We ran PET-OMAD-S (machine-learned potential) on ordered Al0.5In0.5N (space group Pm) (Pm chemical order, 56% hetero-pairs) (remark: doubtful: the cells may differ in a second way, such as a distortion that only some of them made, so their differences needn't come from the stated change) and found that its E_rel (reference: Pm ordering, 44% unlike pairs) is -1.158 meV atom⁻¹. When ordered InP0.5As0.5 (space group Pm) (Pm chemical order, 56% hetero-pairs) is calculated with PET-OMAD-S (machine-learned potential), the E_rel (reference: Pm ordering, 44% unlike pairs) is -1.938 meV atom⁻¹. We ran rVV10 on Ge4SSe2Te (space group Pm) (Pm chemical order, 22% hetero-pairs) and found that its E_rel (reference: Pm ordering, 44% unlike pairs) is -1.340 meV atom⁻¹.